formula  space group  functional  volume per atom [Å³ per atom]
SrYAl4  I-4m2  PET-OMat-S (machine-learned potential)  25